First-principles data

HSE06 ΔSCF run on SiO2 on 4H-SiC(11-20), Si atom (bonded to 3 O at 1.61 to 1.65 Å and 1 C at 1.82 Å; 1.3 Å from the defect's centre; 0.4 Å into the amorphous SiO2 from the interface) at a Si vacancy (charge -2; 0.7 Å into the 4H-SiC from the interface) in a stack (remark: atoms' shifts narrowly missed their lab check; one small model of the interface; atoms move off their sites; not converged with the cell's size; the frozen core made Si's shifts 12% too large in test molecules) finished: defect-induced shift in the Si 2p binding energy of the same atom = -0.15 eV
r2SCAN ΔSCF run on TiN(001)/amorphous SiO₂/TiN(001) with an excess of 1.7 O atoms nm⁻², Si atom (bonded to 3 O at 1.66 to 1.74 Å and 1 Ti at 2.78 Å; 1.2 Å from the defect's centre; 2.6 Å into the amorphous SiO2 from the electrode's outer plane) at an O vacancy (1.9 Å into the amorphous SiO2 from the electrode's outer plane) in a stack (remark: atoms' shifts narrowly missed their lab check; one small model of the interface; the frozen core made Si's shifts 12% too large in test molecules) finished: defect-induced shift in the Si 2p binding energy of the same atom = -1.48 eV
HSE06 ΔSCF run on amorphous InGaZnO₄ with an amorphous SiO₂ overlayer (model #2), Si atom (bonded to 3 O at 1.62 Å and 1 N at 1.67 Å; bonded to the added N; 3.2 Å into the amorphous SiO2 from the interface) at an O vacancy with added N (charge -1; 1.7 Å into the amorphous SiO2 from the interface) in a stack (remark: atoms' shifts narrowly missed their lab check; one small model of the interface; the frozen core made Si's shifts 12% too large in test molecules) finished: defect-induced shift in the Si 2p binding energy of the same atom = -0.26 eV
HSE06 ΔSCF run on SiO₂ on Si(001) with in-plane εxx = εyy = +1.5% (tensile), Si atom (bonded to 4 Si at 2.36 to 2.63 Å; 2.1 Å from the defect's centre; 3.4 Å into the Si from the interface) at a Si vacancy (charge -1; spin moment 1 μB; 2.1 Å into the Si from the interface) in a stack (remark: atoms' shifts narrowly missed their lab check; one small model of the interface; the mean of any spin-split line; atoms move off their sites; the frozen core made Si's shifts 12% too large in test molecules) finished: Si 2p XPS chemical shift from the mean binding energy inside the defect-free silicon = -0.89 eV
HSE06 ΔSCF run on SiO₂/GaN stack with interfaces on the polar GaN faces, Si atom (bonded to 3 O at 1.62 to 1.65 Å and 1 Ga at 2.49 Å; 2.9 Å from the defect's centre; 1.7 Å into the amorphous SiO2 from the interface at the Ga face (0001) of GaN) at an O vacancy with added H (charge -1; 0.9 Å into the amorphous SiO2 from the interface at the Ga face (0001) of GaN) in a stack (remark: atoms' shifts narrowly missed their lab check; one small model of the interface; atoms move off their sites; the frozen core made Si's shifts 12% too large in test molecules) finished: Si 2p BE shift (reference: mean peak position inside the amorphous SiO₂, defect absent) = -2.05 eV
r2SCAN ΔSCF on HSE06 geometries run on Si₃N₄ on (001) silicon, Si atom (bonded to 1 H at 1.43 Å and 3 N at 1.71 to 1.76 Å; bonded to the added H; 3.6 Å into the amorphous Si3N4 from the interface) at interstitial H (charge -1; 4.6 Å into the amorphous Si3N4 from the interface) in a stack (remark: atoms' shifts narrowly missed their lab check; one small model of the interface; the frozen core made Si's shifts 12% too large in test molecules) finished: defect-induced shift in the Si 2p binding energy of the same atom = -1.33 eV
HSE06 ΔSCF run on a-HfO₂ on a-SiO₂, Si atom (bonded to 1 H at 1.45 Å and 3 O at 1.63 to 1.64 Å; bonded to the added H; 0.2 Å into the amorphous SiO2 from the interface) at interstitial H (charge -1; 0.4 Å into the amorphous SiO2 from the interface) in a stack (remark: atoms' shifts narrowly missed their lab check; one small model of the interface; includes a wider rearrangement of the stack; the frozen core made Si's shifts 12% too large in test molecules) finished: defect-induced shift in the Si 2p binding energy of the same atom = -0.93 eV
PBEsol ΔSCF on r2SCAN geometries run on hexagonal La₂O₃ [P-3m1, no. 164], Si_La-N_O associate, charge 0, on the O site with 4 La at 2.37 to 2.45 Å, atom: Si with 3 O at 1.68 to 1.71 Å, 1 N at 1.71 Å and 1 La at 3.19 Å, part of the defect (remark: such values missed their lab check; the frozen core may make Si's shifts 10 to 20% too large) finished: Si 2p binding energy minus that of silicon substituting for lanthanum in charge state +1 = -0.67 eV
HSE06 ΔSCF run on SiO₂/Si₀.₇₅Ge₀.₂₅(001) stack with the Si₀.₇₅Ge₀.₂₅ coherently strained to silicon, Si atom (bonded to 1 H at 1.66 Å, 3 Si at 2.32 to 2.33 Å and 1 Ge at 2.57 Å; bonded to the added H; 8.0 Å into the Si0.75Ge0.25 from the other interface) at interstitial H (charge -1; 8.9 Å into the Si0.75Ge0.25 from the interface) in a stack (remark: atoms' shifts narrowly missed their lab check; one small model of the interface; the alloy is an ordered stand-in; the frozen core made Si's shifts 12% too large in test molecules) finished: Si 2p CLS vs. the mean BE in the defect-free Si₀.₇₅Ge₀.₂₅ interior = -0.48 eV
HSE06 ΔSCF run on HfO2/SiO2 on Si0.75Ge0.25(001) strained to Si, Si atom (bonded to 1 O at 1.63 Å, 1 C at 1.86 Å and 2 Ge at 2.37 Å; bonded to the added C; 0.4 Å into the Si0.75Ge0.25 from the Si0.75Ge0.25/SiO2 interface at the channel's lower face) at a Si dangling bond (backed by two Ge and one O) with added CH3 (charge 0; 1.1 Å into the amorphous SiO2 from the Si0.75Ge0.25/SiO2 interface at the channel's lower face) in a stack (remark: atoms' shifts narrowly missed their lab check; one small model of the interface; the alloy is an ordered stand-in; the frozen core made Si's shifts 12% too large in test molecules) finished: defect-induced shift in the Si 2p binding energy of the same atom = -0.09 eV
r2SCAN ΔSCF on HSE06 geometries run on heteroepitaxial Si₀.₅Ge₀.₅ on Si(001) constrained to the substrate's in-plane lattice constant, Si atom (bonded to 3 Si at 2.33 to 2.35 Å and 1 Ge at 2.39 Å; 3.2 Å from the defect's centre; 6.3 Å into the Si0.5Ge0.5 from the interface) at interstitial H (charge +1; 8.3 Å into the Si0.5Ge0.5 from the interface) in a stack (remark: atoms' shifts narrowly missed their lab check; one small model of the interface; the frozen core made Si's shifts 12% too large in test molecules) finished: Si 2p CLS vs. the mean BE in the defect-free Si₀.₅Ge₀.₅ interior = 0.31 eV
HSE06 ΔSCF on r2SCAN geometries run on bixbyite In₂O₃ [Ia-3, no. 206], Si_In-Ga_In associate, charge +1, on the In site with 6 O at 2.13 to 2.23 Å, atom: Si with 4 O at 1.67 to 1.70 Å, part of the defect (remark: such values missed their lab check; the frozen core may make Si's shifts 10 to 20% too large) finished: Si 2p binding energy minus that of silicon substituting for indium in charge state +1 = -0.54 eV
r2SCAN ΔSCF on HSE06 geometries run on orthorhombic Hf₀.₅Zr₀.₅O₂(100) slab supported on non-crystalline SiO₂, Si atom (bonded to 3 O at 1.60 to 1.75 Å and 1 Hf at 2.96 Å; 1.3 Å from the defect's centre; 0.2 Å into the amorphous SiO2 from the interface) at an O vacancy (charge 0; 0.4 Å into the orthorhombic Hf0.5Zr0.5O2 from the interface) in a stack (remark: atoms' shifts narrowly missed their lab check; one small model of the interface; the alloy is an ordered stand-in; the frozen core made Si's shifts 12% too large in test molecules) finished: Si 2p BE shift (reference: mean peak position inside the amorphous SiO₂, defect absent) = -1.39 eV